First-principles data

HgZnSSe [P3m1] | Stillinger-Weber (force field) | lowest optical phonon frequency at Γ (imaginary shown as negative) 74.97 1/cm
CuAu-ordered GaAlAs2 [P-4m2] | GGA-PBE | lowest optical phonon frequency at Γ (imaginary shown as negative) 87.25 1/cm
L12 Fe3Pd | BLYP | lowest optical phonon frequency at Γ (imaginary shown as negative) 82.88 1/cm
hafnium titanium sulfide (HfTiS4) [P-3m1, trigonal], +1% biaxial strain parallel to (0001) | PBE+D3(BJ) | lowest optical phonon frequency at Γ (imaginary shown as negative) 29.19 1/cm
LaAl2Ge2 [P-3m1], +1.5% biaxial strain in the (0001) plane | r²SCAN | lowest optical phonon frequency at Γ (imaginary shown as negative) 99.79 1/cm
intermetallic LiPtCd2 [Fm-3m, cubic] | optB86b-vdW | lowest optical phonon frequency at Γ (imaginary shown as negative) 124.0 1/cm
tungsten disulphide, freestanding sheet, in-plane ε_xx = ε_yy = +1% | GFN1-xTB (tight binding) | lowest optical phonon frequency at Γ (imaginary shown as negative) 304.7 1/cm
intermetallic MoNb [P4/mmm, tetragonal], using the MoNi cell parameters | GGA-PBE | lowest optical phonon frequency at Γ (imaginary shown as negative) 186.3 1/cm
wurtzite boron monoarsenide [P63mc, hexagonal] | PW91 | lowest optical phonon frequency at Γ (imaginary shown as negative) 133.6 1/cm
Zn2Ag2AlAs [P4mm] | PET-OMAD-S (machine-learned potential) | lowest optical phonon frequency at Γ (imaginary shown as negative) 25.65 1/cm
GeSc2Te4 [I-4m2, tetragonal] | PET-OMat-S (machine-learned potential) | lowest optical phonon frequency at Γ (imaginary shown as negative) -50.16 1/cm
1T-tin(IV) selenide [P-3m1, trigonal], +3% biaxial strain parallel to (0001) | rev-vdW-DF2 | lowest optical phonon frequency at Γ (imaginary shown as negative) 121.7 1/cm
antifluorite dilithium telluride, -1.5% [001] uniaxial strain | GGA-PBEsol | lowest optical phonon frequency at Γ (imaginary shown as negative) 260.4 1/cm | ⟨ε_∞⟩ 5.125 | isotropically averaged refractive index n(λ → ∞) 2.264 | signed birefringence (n_ε − n_ω) -0.009
B2 ruthenium monoaluminide [Pm-3m, cubic], +1% [111] uniaxial strain | GGA-PBE | lowest optical phonon frequency at Γ (imaginary shown as negative) 295.5 1/cm
SnGeO3 [C2/c, monoclinic] | MACE-MPA-0 (machine-learned potential) | lowest optical phonon frequency at Γ (imaginary shown as negative) 42.76 1/cm
GaBP2 [R3m, rhombohedral], -0.8% biaxial strain parallel to (0001) | PET-OMat-S (machine-learned potential) | lowest optical phonon frequency at Γ (imaginary shown as negative) 124.7 1/cm